DFT results

According to rev-vdW-DF2//r²SCAN+rVV10, adsorbed SiH2I2 on the clean p(2×2)-reconstructed Si0.5Ge0.5(100) surface with buckled dimers (coverage 0.82 per nm², reacted: split into SiH2I (on Ge and Si) and I (on Si), 1 I-Si bond opened) (remark: the same calculation in r2SCAN+rVV10 missed its lab check; one random arrangement of the alloy; other products may be lower) has a reactive adsorption energy from the gas (negative if exothermic) of -2.42 eV.
At the r²SCAN+rVV10 level, the F2 adsorption complex on clean Ru(0001) (coverage 0.99 per nm², reacted: split into 2 × F (on Ru), 1 F-F bond opened) (remark: this method missed its lab check) shows a reactive adsorption energy from the gas (negative if exothermic) of -6.69 eV.